Compound & Space group & Case & Theory & Result \\
\hline
Pd$_8$TeSe & No. 5 & +2% biaxial strain in the (001) plane & r²SCAN & unit-cell parameter a 9.990 Å; b 5.012 Å; cell length c 8.051 Å; ρ 10.83 g/cc; mean nearest-neighbour distance 2.569 Å; minimum distance from Se to its nearest neighbors 2.439 Å \\
BaCoC2O6 & R-3m & spins ferromagnetic & r²SCAN & unit-cell parameter a 5.029 Å; cell length c 16.66 Å; ρ 4.317 g/cc; mean nearest-neighbour distance 1.527 Å \\
Sn$_3$Si$_2$ & No. 160 & -0.8% uniaxial strain along [11-20] & r²SCAN & unit-cell parameter a 4.334 Å; cell length c 53.07 Å; ρ 4.785 g/cc; mean nearest-neighbour distance 2.572 Å; minimum distance from Sn to its nearest neighbors 2.589 Å; longest Sn–neighbour distance in the first coordination sphere 2.845 Å \\
Cs$_4$Au$_2$AsP & No. 38 & - & HSE06 & unit-cell parameter a 6.836 Å; b 11.07 Å; cell length c 7.767 Å; ρ 5.828 g/cc; mean nearest-neighbour distance 3.055 Å \\
SbP & No. 12 & - & r²SCAN & unit-cell parameter a 11.83 Å; b 3.201 Å; cell length c 6.140 Å; ρ 4.564 g/cc; mean nearest-neighbour distance 2.389 Å; conventional unit-cell parameter β 107.1 degrees \\
Fe$_2$CoNi$_4$ & No. 44 & - & PBEsol & unit-cell parameter a 2.453 Å; b 3.498 Å; cell length c 17.33 Å; ρ 9.054 g/cc; mean nearest-neighbour distance 2.452 Å \\
TaNb3As2P2 & Cm & +0.75% biaxial strain in the (001) plane & r²SCAN & unit-cell parameter a 12.16 Å; b 3.418 Å; cell length c 6.757 Å; ρ 8.276 g/cc; mean nearest-neighbour distance 2.560 Å; minimum distance from P to its nearest neighbors 2.529 Å \\
Ta2HfS2Se4 & P3m1 & at 4 GPa & r2SCAN+D3(BJ) & unit-cell parameter a 3.420 Å; cell length c 18.65 Å; ρ 8.091 g/cc; mean nearest-neighbour distance 2.558 Å; minimum distance from Hf to its nearest neighbors 2.516 Å; longest Hf–neighbour distance in the first coordination sphere 2.520 Å \\